Calculated properties

We ran r2SCAN+rVV10 on lead(II) oxide (PbO) (I4/m, no. 87) and found that its lattice constant a is 10.19 Å, its lattice constant c is 3.454 Å, its density is 8.261 g/cm³, its mean distance to the nearest neighbour is 2.222 Å, its shortest distance from O to its first shell of neighbours is 2.222 Å and its longest distance from O to its first shell of neighbours is 2.232 Å. Experimentally, PbO (litharge, tetragonal, P4/nmm) has a density of 9.14 g/cm³ (specific gravity).
We ran HSE06+D3 on GaCl2I (C2/m, no. 12) and found that its lattice constant a is 12.13 Å, its lattice constant b is 7.930 Å, its lattice constant c is 7.500 Å, its density is 2.991 g/cm³, its mean distance to the nearest neighbour is 2.257 Å and its β of the conventional cell is 124.6 °.
When Ba2P (I4/mmm, no. 139) is calculated with PBEsol (remark: doubtful), the lattice constant a is 4.816 Å.
When PbSnSeS (Pmm2) (+3% biaxial strain in the (100) plane) is calculated with r²SCAN, the lattice constant a is 4.136 Å, the lattice constant b is 6.202 Å, the lattice constant c is 8.908 Å, the density is 6.350 g/cm³, the mean distance to the nearest neighbour is 2.830 Å and the shortest distance from Sn to its first shell of neighbours is 2.697 Å.
We ran r²SCAN on Sc2NiAs (Amm2) and found that its lattice constant a is 3.836 Å, its lattice constant b is 3.705 Å, its lattice constant c is 9.938 Å, its density is 5.256 g/cm³ and its mean distance to the nearest neighbour is 2.596 Å.
When hafnia (HfO2) (P42/nmc, no. 137) (under biaxial strain of -2.4% in the (001) plane) is calculated with r²SCAN, the lattice constant a is 3.476 Å, the lattice constant c is 5.236 Å, the density is 11.05 g/cm³, the mean distance to the nearest neighbour is 2.026 Å, the shortest distance from O to its first shell of neighbours is 2.026 Å and the longest distance from O to its first shell of neighbours is 2.026 Å. Experiment gives unstrained HfO2 (tetragonal, P42/nmc) a density of 10.1 g/cm³.
We ran r²SCAN on RhLiNa2Cl6 (R3, no. 146) (-0.8% [0001] uniaxial strain) and found that its lattice constant a is 6.446 Å, its lattice constant c is 19.59 Å, its density is 2.604 g/cm³, its mean distance to the nearest neighbour is 2.456 Å, its shortest distance from Cl to its first shell of neighbours is 2.365 Å and its longest distance from Cl to its first shell of neighbours is 2.813 Å.
We ran r²SCAN on SnGe3C2 (P3m1, no. 156) (P = 5 GPa) and found that its lattice constant a is 3.551 Å, its lattice constant c is 8.924 Å, its density is 6.143 g/cm³ and its mean distance to the nearest neighbour is 2.025 Å.
When GaAuTe2 (P1, no. 1) is calculated with rVV10, the lattice constant a is 4.500 Å, the lattice constant b is 4.517 Å, the lattice constant c is 5.745 Å, the density is 7.445 g/cm³ and the mean distance to the nearest neighbour is 2.602 Å.
We ran r²SCAN on SnCdCuAgSeS3 (P1, no. 1) (under biaxial strain of +3% in the (010) plane) and found that its lattice constant a is 5.808 Å, its lattice constant b is 5.449 Å, its lattice constant c is 7.326 Å, its density is 4.983 g/cm³, its mean distance to the nearest neighbour is 2.420 Å and its shortest distance from Sn to its first shell of neighbours is 2.458 Å.
We ran r2SCAN+D3(BJ) on 2H-vanadium disulfide (P63/mmc, no. 194) and found that its lattice constant a is 3.168 Å, its lattice constant c is 12.06 Å, its density is 3.647 g/cm³ and its mean distance to the nearest neighbour is 2.351 Å.
When ZnHgS2 (Pna21, no. 33) (under biaxial strain of -1% in the (001) plane) is calculated with HSE06, the lattice constant a is 6.845 Å, the lattice constant b is 7.938 Å, the lattice constant c is 6.606 Å, the density is 6.108 g/cm³, the mean distance to the nearest neighbour is 2.391 Å and the shortest distance from Zn to its first shell of neighbours is 2.337 Å.